compound & symmetry & theory & D(E) averaged from about 0.4 eV below to about 0.4 eV above E_F [states/eV per atom] \\
\hline
trigonal Co5S6Ti & #162 & DFT-LDA & 0.902 \\